{"compound": "trigonal In2GaAlO4", "space_group": "P-31m, no. 162", "method": "optB88-vdW", "remark": "doubtful", "density of states within about 0.4 eV of the Fermi level [states/eV per atom]": 0.046}
{"compound": "BaSnO2", "space_group": "P4mm", "system": "-0.75% biaxial strain in the (001) plane", "method": "HSE03", "calculated band gap [eV]": 1.5}